Computed values

## HfVB<sub>4</sub> (Pmma), superlattice with a 2 + 2 repeat
r2SCAN meta-GGA results
density of states within about 0.4 eV of the Fermi level: 0.353 states/eV per atom

## Ge<sub>3</sub>C<sub>4</sub> (R3m)
DFT (PBEsol) results
density of states within about 0.4 eV of the Fermi level: 0.125 states/eV per atom